Computed values

Ta4MoMn intermetallic (P4/mmm, #123); r²SCAN; avg. Bader vol. (Ta) 16.5 Å³; avg. Bader vol. (Mo) 17.3 Å³; avg. Bader vol. (Mn) 14.5 Å³
Y2Pt4Zn5 (Fmmm); r²SCAN; imaginary part of the dielectric constant due to interband transitions at 0.5 eV 93; imaginary part of the dielectric constant due to interband transitions at 0.75 eV 44; imaginary part of the dielectric constant due to interband transitions at 1 eV 29; imaginary part of the dielectric constant due to interband transitions at 1.25 eV 21; imaginary part of the dielectric constant due to interband transitions at 1.5 eV 25; imaginary part of the dielectric constant due to interband transitions at 2 eV 15